Simulation summary

Cr(OH)Cl<sub>2</sub> (space group Fddd, No. 70); r2SCAN+U; max. AM spin splitting: 0.20 eV; avg. altermagnetic splitting ΔE<sub>avg</sub>: 0.039 eV; energy by which the lowest altermagnetic ordering is favored over its best non-AM competitor: 2.7 meV per magnetic atom
Ba4Mn2Ta2O11F (space group P42/mmc); DFT (r2SCAN); max. AM spin splitting: 0.25 eV; avg. altermagnetic splitting ΔE<sub>avg</sub>: 0.091 eV; energy by which the lowest altermagnetic ordering is favored over its best non-AM competitor: 5.9 meV per magnetic atom
Ba<sub>2</sub>Mn<sub>2</sub>O<sub>5</sub> (space group C2, No. 5); DFT (r2SCAN); max. AM spin splitting: 0.15 eV; avg. altermagnetic splitting ΔE<sub>avg</sub>: 0.033 eV; energy by which the lowest altermagnetic ordering is favored over its best non-AM competitor: 3.1 meV per magnetic atom
KCuFe2Se4·H2O (space group P41); DFT (r2SCAN); max. AM spin splitting: 0.26 eV; avg. altermagnetic splitting ΔE<sub>avg</sub>: 0.073 eV; energy by which the lowest altermagnetic ordering is favored over its best non-AM competitor: 0.1 meV per magnetic atom